With PBEsol on HSE06 geometries, we obtain for Ca on Al's site next to Si on Al's site in alpha-Al2O3 (R-3c) (charge +2, spin 1, about C1 symmetry, nucleus: Ca with 6 O at 2.07 to 2.35 Å, part of the defect, 4.13 Å from the atom with the most spin) a ⁴³Ca quadrupolar coupling constant CQ of 3.84 MHz and a net unpaired spin inside the atomic Voronoi polyhedron of 0.031 electrons.